(42-61) twin interface in WC-type TaN
functional: r2SCAN + Landauer transport
remark: this method missed its lab check on pure metals' clean boundaries; sensitive to the cell, as the crystal has few channels
Sharvin-corrected specific resistance: 133 fΩ m²
1 − T̄ (T̄ = mean electron transmission probability): 82.1 %
Landauer conductance per unit area: 0.006190 ×10¹⁵ S/m²